r2SCAN meta-GGA run on Al2NP (space group P3m1), (0001) plane strained biaxially by +0.5% finished: volume per atom = 15.1 Å³ per atom
PET-OMat-S (machine-learned potential) run on VCo2Zn (space group P4/mmm), +3% shear strain between [110] and [001] finished: strain energy per atom = 2.964 meV per atom, shear stress = 2.663 GPa